First-principles data

C6H10Cl4N4Sn in P-1 | r²SCAN+rVV10 | volume 13.2 Å³/atom
Al6N3As2Bi in Cm | DFT (PBEsol) | volume 16.9 Å³/atom
ordered In0.2Al0.8P0.8As0.2 in R3m | GFN1-xTB (tight binding) | volume 22.4 Å³/atom
cubic antiperovskite Sr3SnO | GAM | volume 29.0 Å³/atom